Q: What does GGA-PBE give for In3Al2BN6 [#157] (remark: doubtful: the cell and its end members may not have kept one structure)?
A: The mixing enthalpy with respect to P3m1 InAlN2 and P3m1 InBN2 is -3.680 meV/atom.